When C on O's site next to F on O's site in HfO2 [Pca21] (in its lowest form at each charge) is calculated with DD-r²SCAN (remark: not checked against measurements), the relaxation volume of the defect with charge -1, electron chemical potential at the VBM is 7.4 Å3, the relaxation volume in charge state -1 with the Fermi level at the conduction band minimum is 5.6 Å3, the ∂E^f/∂ε_biax, (001) plane, tensile ε > 0, q = -1, E_F = VBM is -114 meV/% and the strain sensitivity of the charged-state formation energy at the VBM, q = -1, uniaxial tensile stress along [100], signed per unit tensile strain is -1 meV/%. When a Cl interstitial in Al2Y [Fd-3m] is calculated with DFT-r2SCAN, the relaxation volume in a 192-site supercell is 27.2 Å3, the minimum interatomic distance between the defect atom and Al is 2.25 Å and the Bader charge of the Cl defect atom is -1.27 e. When P at the Si position complexed with a vacancy on the N sublattice in β-Si3N4 (most stable geometry for each charge state) is calculated with DFT-HSE06 (remark: not checked against measurements), the relaxation volume of the defect with charge -3, electron chemical potential at the VBM is 8.9 Å3 and the relaxation volume in charge state -3 with the Fermi level at the conduction band minimum is 2.3 Å3. When P at the Al position in alpha-Al2O3 (most stable geometry for each charge state) is calculated with DD-r²SCAN (remark: not checked against measurements), the relaxation volume of the defect with charge -1, electron chemical potential at the VBM is 10.4 Å3 and the relaxation volume in charge state -1 with the Fermi level at the conduction band minimum is 2.3 Å3. When F at the O position complexed with a vacancy on the N sublattice in sinoite (Si2N2O) (most stable geometry for each charge state) is calculated with DD-r²SCAN (remark: not checked against measurements), the relaxation volume of the defect with charge -2, electron chemical potential at the VBM is 0.5 Å3, the relaxation volume in charge state -2 with the Fermi level at the conduction band minimum is -19.8 Å3, the ∂E^f/∂ε_biax, (001) plane, tensile ε > 0, q = -2, E_F = VBM is -129 meV/% and the strain sensitivity of the charged-state formation energy at the VBM, q = -2, uniaxial tensile stress along [100], signed per unit tensile strain is -40 meV/%. When O at the C position complexed with a vacancy on the Si sublattice in 4H-SiC (most stable geometry for each charge state) is calculated with DFT-r2SCAN (remark: not checked against measurements), the Ω_rel at q = 0 is -0.7 Å3, the strain derivative of the formation energy in charge state 0 under tensile biaxial strain in the (001) plane is -20 meV/%, the strain derivative of the defect formation energy for uniaxial stress along [100] (tensile strain positive), charge state 0, minimum over defect orientations is -34 meV/% and the maximum ∂E_form/∂ε over orientations, uniaxial tension along [100] with lateral relaxation, charge state 0 is 44 meV/%. We ran DFT-HSE06 on an Al interstitial in zincblende InP (lowest-energy structure on the migration pathway) (remark: the same calculation in r2SCAN missed its lab check) and found that its relaxation volume of the defect with charge +3, electron chemical potential at the VBM is 24.0 Å3 and its relaxation volume in charge state +3 with the Fermi level at the conduction band minimum is 66.5 Å3. We ran DFT-r2SCAN on an As interstitial in diamond-cubic Ge [Fd-3m] (lowest-energy structure on the migration pathway) (remark: a rival form or path lies close; this method missed its lab check) and found that its Ω_rel at q = 0 is 29.6 Å3. When Co on Ti's site in C54 TiSi2 [Fddd] is calculated with DFT-r2SCAN (remark: not checked against measurements), the trace of the relaxation volume tensor is -7.7 Å3, the formation energy sensitivity to equibiaxial tensile strain in the (001) plane, ∂E_form/∂ε is 124 meV/% and the strain coefficient of the formation energy for uniaxial stress along [100], tension positive is 74 meV/%. We ran DFT-r2SCAN on a substitutional Ir impurity in Si-I (most stable geometry for each charge state) and found that its relaxation volume of the defect with charge +1, electron chemical potential at the VBM is -2.4 Å3, its relaxation volume in charge state +1 with the Fermi level at the conduction band minimum is -5.2 Å3, its ∂E^f/∂ε_biax, (001) plane, tensile ε > 0, q = +1, E_F = VBM is 18 meV/% and its strain sensitivity of the charged-state formation energy at the VBM, q = +1, uniaxial tensile stress along [110], signed per unit tensile strain is 9 meV/%. We ran RPBE on Rh at the Ti position in rocksalt TiN [Fm-3m] (remark: not checked against measurements) and found that its trace of the relaxation volume tensor is 2.1 Å3, its formation energy sensitivity to equibiaxial tensile strain in the (001) plane, ∂E_form/∂ε is -54 meV/% and its strain coefficient of the formation energy for uniaxial stress along [100], tension positive is -22 meV/%. When a vacancy on the O sublattice in monoclinic Ga2O3 (most stable geometry for each charge state) is calculated with DD-r²SCAN (remark: not checked against measurements), the relaxation volume of the defect with charge +2, electron chemical potential at the VBM is 5.0 Å3, the relaxation volume in charge state +2 with the Fermi level at the conduction band minimum is 19.3 Å3, the ∂E^f/∂ε_biax, (001) plane, tensile ε > 0, q = +2, E_F = VBM is -23 meV/% and the strain sensitivity of the charged-state formation energy at the VBM, q = +2, uniaxial tensile stress along [100], signed per unit tensile strain is 13 meV/%. We ran DD-r²SCAN on Ge at the Al position complexed with a vacancy on the Al sublattice in wurtzite AlN (most stable geometry for each charge state) (remark: not checked against measurements) and found that its Ω_rel at q = 0 is 3.8 Å3, its strain derivative of the formation energy in charge state 0 under tensile biaxial strain in the (001) plane is -92 meV/%, its strain derivative of the defect formation energy for uniaxial stress along [100] (tensile strain positive), charge state 0, minimum over defect orientations is -54 meV/% and its maximum ∂E_form/∂ε over orientations, uniaxial tension along [100] with lateral relaxation, charge state 0 is -18 meV/%. When P at the Si position in NiSi2 [Fm-3m] is calculated with DFT-r2SCAN (remark: the real crystal may never be dilute in its defects), the relaxation volume in a 192-site supercell is 2.0 Å3, the minimum interatomic distance between the defect atom and Ni is 2.34 Å and the Bader charge of the P defect atom is -0.35 e. We ran DFT-r2SCAN on diffusion of interstitial H in W2C [P-31m] (at the energy maximum along the (001) in-plane migration path, 3 W and 1 C around H) (remark: rough, from a coarse k-mesh) and found that its trace of the relaxation volume tensor is 2.6 Å3. When Si vacancy in CoSi2 [Fm-3m] is calculated with DFT-r2SCAN, the relaxation volume in a 96-site supercell is -5.2 Å3.